{"formula": "LaZn3PbSi", "sg": "P63/mmc", "xc": "WC", "computed electronic band gap [eV]": 0.0}
{"formula": "In2GaP2As", "sg": "Imm2", "xc": "PBEsol", "lattice constant a [Å]": 4.089, "unit-cell edge length b [Å]": 4.107, "lattice parameter c [Å]": 17.46, "volumetric mass density [g/cm^3]": 4.940, "mean nearest-neighbour distance [Å]": 2.481, "separation of the closest pair of atoms [Å]": 2.409}
{"formula": "CdMgTe2 (11-20)", "sg": "P3m1", "case": "9.3 Å thick film", "xc": "HSE06@PBE", "IP [eV]": 6.1}
{"formula": "InGa2P3", "sg": "Imm2", "case": "(010) surface, 5.9 Å film", "xc": "PBE", "IP [eV]": 5.2}